Computed values

crystal, symmetry, expt., functional, result
G-type La₂Si₂O₇, -, density = 4.85 g/cm³ (monoclinic), r2SCAN, ρ_calc 4.69 g/cm^3; E_compound − E_competing phases 5 meV per atom; cohesion energy 6.86 eV/atom
Ni₆Ga₂O₉, "P3̄1m, trigonal", -, r2SCAN+U, ρ_calc 6.50 g/cm^3